{"compound": "CoPd3Ni2Si3", "space_group": "I-4m2, No. 119", "system": "at 6 GPa", "method": "LDA", "D(E) averaged from about 0.2 eV below to about 0.2 eV above E_F [states/eV per atom]": 0.643}
{"compound": "rock-salt NbC", "space_group": "Fm-3m", "system": "+2.4% biaxial strain in the (001) plane", "method": "optB88-vdW", "D(E) averaged from about 0.2 eV below to about 0.2 eV above E_F [states/eV per atom]": 0.403, "mean Fermi velocity ⟨v_F⟩ [10⁵ m/s]": 7.520, "elastic strain energy [meV atom⁻¹]": 27.14, "mean in-plane stress (negative in compression) [GPa]": 14.99}
{"compound": "Pd6AlBBi", "space_group": "P-6, No. 174", "method": "WC", "D(E) averaged from about 0.2 eV below to about 0.2 eV above E_F [states/eV per atom]": 0.308}
{"compound": "PdCuSnBi", "space_group": "P3m1", "method": "LAK", "D(E) averaged from about 0.2 eV below to about 0.2 eV above E_F [states/eV per atom]": 0.355, "mean Fermi velocity ⟨v_F⟩ [10⁵ m/s]": 9.953}
{"compound": "Ti2PtNiSi4", "space_group": "Pm, No. 6", "system": "-0.5% biaxial strain in the (001) plane", "method": "PBEsol", "D(E) averaged from about 0.2 eV below to about 0.2 eV above E_F [states/eV per atom]": 0.320}
{"compound": "CuO", "space_group": "P42/mmc", "system": "-0.75% biaxial strain in the (001) plane", "method": "PBEsol", "D(E) averaged from about 0.2 eV below to about 0.2 eV above E_F [states/eV per atom]": 0.568, "mean Fermi velocity ⟨v_F⟩ [10⁵ m/s]": 2.915}
{"compound": "TiMoSe4", "space_group": "P-6m2, No. 187", "system": "+2% uniaxial strain along [0001]", "method": "PBE+rVV10L", "remark": "doubtful", "D(E) averaged from about 0.2 eV below to about 0.2 eV above E_F [states/eV per atom]": 0.230}
{"compound": "CrSi2", "space_group": "Fm-3m, No. 225", "method": "r2SCAN+rVV10", "D(E) averaged from about 0.2 eV below to about 0.2 eV above E_F [states/eV per atom]": 0.383, "mean Fermi velocity ⟨v_F⟩ [10⁵ m/s]": 7.443, "spin polarisation near the Fermi level [%]": 0.06, "highest spin magnetic moment among all atomic sites [μ_B]": 3.046, "total energy with respect to the P6422 structure [meV atom⁻¹]": 420.2}